First-principles data

## gas-phase oxidative addition Mo(EtCp)2 + CH3OH → MoH(CH3O)(EtCp)2
ωB97X-D3(BJ) results
q_Hirshfeld(Mo) in the product: 0.48 e

## Mo(C6H6)(CO)2 + HCl → MoH(C6H6)Cl(CO)2 (gas phase, oxidative addition)
ωB97X-D3(BJ) results
remark: the path may end in a higher isomer of the product
q_Hirshfeld(Mo) in the product: 0.31 e